Simulation summary

| Formula | Method | Result |
|---|---|---|
| NV⁻ in diamond with cap Si+Si+Si at (+1.8, +1.8, 0)% strain | VASP (PBE) | spin-Hamiltonian parameter D 2303 MHz; rhombic zero-field splitting parameter E 0.568 MHz; A_iso(¹³C, C1) 74.9 MHz; anisotropic component b of the hyperfine interaction with ¹³C at C1 26.2 MHz |
| NV defect (q = −1) in zinc-blende SiC with a cap of one tin atom and two germanium atoms at a strain of (+0.8%, −0.4%, +0.2%) | Our DFT code (PBE, 216 sites) | spin-Hamiltonian parameter D 872.7 MHz; rhombic zero-field splitting parameter E 87.7 MHz |
| VV⁰ (side Ge, back Ge) in 3C-SiC at strain ε = (0, +2, −2)% | PBE spin-spin tensor | spin-Hamiltonian parameter D 1409 MHz |